DFT results

Ti6HfAl in P-6m2 by DFT (r2SCAN) -> cell parameter a 5.909 Å, c lattice constant 4.682 Å, density ρ 5.779 g/cm^3, ⟨dNN⟩ 2.893 Å
niobium monotelluride in P63/mmc, +2% isotropic strain within the (11-20) plane by DFT (r2SCAN) -> cell parameter a 4.587 Å, c lattice constant 5.380 Å, density ρ 7.627 g/cm^3, ⟨dNN⟩ 2.813 Å, minimum first-shell coordination distance d_min of Nb 2.690 Å, longest Nb–neighbour distance in the first coordination sphere 2.970 Å
Co4Ni3Ag in P2/m by DFT (PBEsol) -> cell parameter a 4.388 Å, unit-cell edge length b 2.508 Å, c lattice constant 8.283 Å, density ρ 9.624 g/cm^3, ⟨dNN⟩ 2.437 Å, lattice angle β of the conventional cell 100.4 deg
Pd2Ni3GeSi3 in Amm2 by DFT (r2SCAN) -> cell parameter a 3.579 Å, unit-cell edge length b 10.80 Å, c lattice constant 6.019 Å, density ρ 7.790 g/cm^3, ⟨dNN⟩ 2.382 Å, minimum first-shell coordination distance d_min of Ge 2.559 Å
CFN in Imm2, at 2 GPa by r2SCAN+D3(BJ) (remark: doubtful) -> cell parameter a 3.465 Å, unit-cell edge length b 4.529 Å
C12H12Br2Cl2AuN2 in P-1, -1.2% uniaxial deformation along [100] by r2SCAN+D3(BJ) -> cell parameter a 6.231 Å, unit-cell edge length b 7.290 Å, c lattice constant 9.596 Å, density ρ 2.672 g/cm^3, ⟨dNN⟩ 1.312 Å, minimum first-shell coordination distance d_min of Cl 1.720 Å
MoVTe4 in P-3m1, +2% isotropic strain within the (0001) plane by r2SCAN+rVV10 -> cell parameter a 3.649 Å, c lattice constant 27.74 Å, density ρ 6.826 g/cm^3, ⟨dNN⟩ 2.732 Å, minimum first-shell coordination distance d_min of Mo 2.745 Å, longest Mo–neighbour distance in the first coordination sphere 2.745 Å
FeCoNi in Pnma by DFT (PBEsol) -> cell parameter a 4.288 Å, unit-cell edge length b 3.988 Å, c lattice constant 7.458 Å, density ρ 9.035 g/cm^3, ⟨dNN⟩ 2.443 Å
Cu2ZnGaTe4 in I-4 by DFT (r2SCAN) -> cell parameter a 5.993 Å, c lattice constant 12.00 Å, density ρ 5.952 g/cm^3, ⟨dNN⟩ 2.574 Å, minimum first-shell coordination distance d_min of Zn 2.635 Å, longest Zn–neighbour distance in the first coordination sphere 2.635 Å
CdGeTeO6 in P-31m, -0.5% isotropic strain within the (0001) plane by r2SCAN+D3(BJ) -> cell parameter a 5.137 Å, c lattice constant 9.698 Å, density ρ 6.124 g/cm^3, ⟨dNN⟩ 1.948 Å, minimum first-shell coordination distance d_min of Ge 1.907 Å, longest Ge–neighbour distance in the first coordination sphere 1.907 Å
Zr27O49 in P3m1, +0.8% isotropic strain within the (11-20) plane by DFT (r2SCAN) -> cell parameter a 3.594 Å, c lattice constant 80.22 Å, density ρ 6.058 g/cm^3, ⟨dNN⟩ 2.176 Å, minimum first-shell coordination distance d_min of O 2.086 Å, longest O–neighbour distance in the first coordination sphere 2.607 Å
Nb3Mn5Co3Zn in P3m1, -1.5% uniaxial deformation along [0001] by DFT (PBEsol) -> cell parameter a 4.721 Å, c lattice constant 7.562 Å, density ρ 9.052 g/cm^3, ⟨dNN⟩ 2.433 Å, minimum first-shell coordination distance d_min of Zn 2.673 Å, longest Zn–neighbour distance in the first coordination sphere 2.870 Å
PtZr3S6Se2 in R-3m by hybrid DFT (HSE06) -> cell parameter a 7.498 Å, c lattice constant 17.24 Å, density ρ 4.860 g/cm^3, ⟨dNN⟩ 2.502 Å, minimum first-shell coordination distance d_min of Se 2.680 Å, longest Se–neighbour distance in the first coordination sphere 2.680 Å
Hg2Zn3Se4Te in R3m by hybrid DFT (HSE06) -> cell parameter a 4.226 Å, c lattice constant 51.99 Å, density ρ 6.447 g/cm^3, ⟨dNN⟩ 2.550 Å, minimum first-shell coordination distance d_min of Hg 2.641 Å, longest Hg–neighbour distance in the first coordination sphere 2.659 Å
Ba3MnBi2O9 in P-3m1 by DFT (r2SCAN) -> cell parameter a 5.927 Å, c lattice constant 7.290 Å, density ρ 7.703 g/cm^3, ⟨dNN⟩ 2.220 Å
K3TeO3F3 in R3, +3% isotropic strain within the (0001) plane by hybrid DFT (HSE06) -> cell parameter a 6.480 Å, c lattice constant 14.86 Å, density ρ 3.225 g/cm^3, ⟨dNN⟩ 2.163 Å, minimum first-shell coordination distance d_min of F 2.015 Å, longest F–neighbour distance in the first coordination sphere 2.015 Å
Pd2Au3AgIn3 in P-62m, under 2.5 GPa by DFT (r2SCAN) -> cell parameter a 7.872 Å, c lattice constant 2.988 Å, density ρ 13.01 g/cm^3, ⟨dNN⟩ 2.814 Å, minimum first-shell coordination distance d_min of Ag 2.780 Å, longest Ag–neighbour distance in the first coordination sphere 2.988 Å
BeHg3Se2Te2 in Pmm2 by DFT (r2SCAN) -> cell parameter a 4.267 Å, unit-cell edge length b 4.321 Å, c lattice constant 12.59 Å, density ρ 7.325 g/cm^3, ⟨dNN⟩ 2.615 Å
HfTiCoIn in P4mm by DFT (PBEsol) -> cell parameter a 2.966 Å, c lattice constant 7.623 Å, density ρ 9.911 g/cm^3, ⟨dNN⟩ 2.673 Å
MoPt5Cu4 in P4/mmm, -1% isotropic strain within the (001) plane by DFT (r2SCAN) -> cell parameter a 2.737 Å, c lattice constant 18.37 Å, density ρ 15.99 g/cm^3, ⟨dNN⟩ 2.655 Å, minimum first-shell coordination distance d_min of Mo 2.737 Å, longest Mo–neighbour distance in the first coordination sphere 2.739 Å
ZrNbMo2S8 in P-6m2 by r2SCAN+D3(BJ) -> cell parameter a 3.305 Å, c lattice constant 24.50 Å, density ρ 4.534 g/cm^3, ⟨dNN⟩ 2.461 Å
Sn2Si6C7Ge in R3m by DFT (r2SCAN) -> cell parameter a 3.272 Å, c lattice constant 66.17 Å, density ρ 4.569 g/cm^3, ⟨dNN⟩ 1.957 Å
NbSn2S2Se4 in P3m1 by r2SCAN+D3(BJ) -> cell parameter a 3.603 Å, c lattice constant 19.07 Å, density ρ 5.503 g/cm^3, ⟨dNN⟩ 2.655 Å, minimum first-shell coordination distance d_min of Se 2.703 Å, longest Se–neighbour distance in the first coordination sphere 3.477 Å
ScInCS in P2/m, +1% uniaxial deformation along [001] by DFT (r2SCAN) -> cell parameter a 6.074 Å, unit-cell edge length b 3.506 Å, c lattice constant 6.463 Å, density ρ 5.227 g/cm^3, ⟨dNN⟩ 2.421 Å, minimum first-shell coordination distance d_min of S 2.679 Å